{"compound": "amorphous Ga-Zn-O with Ga:Zn = 2:1", "system": "O atom (bonded to 3 Ga at 1.83 to 1.94 Å), defect-free, quenched sample 6", "method": "HSE06 on r2SCAN geometries", "remark": "such values missed their lab check; a learned potential made the glass", "¹⁷O QCC (C_Q) [MHz]": 6.46}
{"compound": "amorphous Ga-Zn-O with Ga:Zn = 1:2", "system": "O atom (bonded to 1 Ga and 3 Zn; 3.43 Å from the defect) at interstitial H (charge +1; as a hydroxyl; nearest metals Zn at 2.3 Å, Zn at 2.5 Å, Ga at 2.6 Å, Zn at 2.8 Å and Zn at 2.9 Å)", "method": "LAK on r2SCAN geometries", "remark": "such values missed their lab check; a learned potential made the glass", "¹⁷O QCC (C_Q) [MHz]": -3.85}